r2SCAN+U gives Cs2LiMoF6 [Fm-3m] an electron density of states mass of 22 m_e, an effective density of conduction states at 300 K of 2.6e+21 per cm³, a distance to the next conduction band of its spin of 0.00 eV, a hole mass of 18 m_e, a hole density of states mass of 13 m_e and an effective density of valence states at 300 K of 1.2e+21 per cm³. r2SCAN predicts that Ba3Ga2Si2 [Immm] has an electrons per atom (filled shells, Ba 5p) of 6.0, a band centre from the Fermi level (filled shells, Ba 5p) of -13.91 eV, an electrons per atom (filled shells, Ga 4s) of 1.2, a band centre from the Fermi level (filled shells, Ga 4s) of -6.60 eV, an electrons per atom (filled shells, Ga 4p) of 2.6 and a band centre from the Fermi level (filled shells, Ga 4p) of -2.67 eV.